Task: estimate the SG4 result for La3LuS4TeSe (P1, no. 1).
Answer: volume 31.4 Å³ per atom

Q: What does HSE06 give for Ti3VC2Ge2 (P3m1, no. 156)?
A: The calculated band gap is 0.00 eV.

Task: estimate the PET-OMAD-S (machine-learned potential) result for MgAg3B (P63/mmc) (remark: without LO-TO splitting).
Answer: highest zone-center phonon frequency 449 cm⁻¹

Q: What does optB88-vdW give for Cu3Sn (Pm-3m, no. 221)?
A: The density of states within about 0.2 eV of the Fermi level is 0.315 states/eV per atom and the mean Fermi velocity is 10.47 10⁵ m/s.

Q: What does vdW-DF-C09 give for RbO3Cl (P2_1/m, no. 11) (remark: doubtful: it relaxed to a cell whose proportions differ from the given one's by over 8%)?
A: The calculated band gap is 5.04 eV.

Task: estimate the r2SCAN result for Li3PTe4 (I-42m, no. 121) (remark: doubtful: two programs disagree under PBEsol).
Answer: calculated smallest direct gap 1.347 eV

Task: estimate the LDA result for BaZrAs2O8 (C2/m, no. 12) (at the lattice parameters of BaTiAs2O8).
Answer: calculated band gap 3.80 eV

Q: What does r2SCAN give for YSH (P6_3/mmc, no. 194) (biaxially strained by -2% in the (11-20) plane)?
A: The energy relative to the unstrained cell is 8.509 meV/atom and the mean in-plane stress, positive in tension is -4.653 GPa.

Task: estimate the SOGGA result for HgAl2 (Fm-3m, no. 225) (at the lattice parameters of AuAl2) (remark: without LO-TO splitting).
Answer: highest zone-center phonon frequency 290 cm⁻¹

Q: What does OFR2 give for RuMo2Al (Ama2, no. 40) (remark: doubtful: it includes the strain energy of another functional's geometry)?
A: The formation energy is -0.20 eV per atom.

Q: What does HSEsol give for VRuAgZn (F-43m, no. 216) (at the lattice parameters of VRuRhZn)?
A: The calculated band gap is 0.00 eV.

Q: What does HSE06 give for Hf2MnPd (Fm-3m, no. 225)?
A: The elastic constant C44 is 69.55 GPa, the Poisson's ratio (Hill average) is 0.316, the longitudinal speed of sound in a polycrystal is 4.472 km/s, the transverse speed of sound in a polycrystal is 2.321 km/s and the elastic Debye temperature is 301.0 K.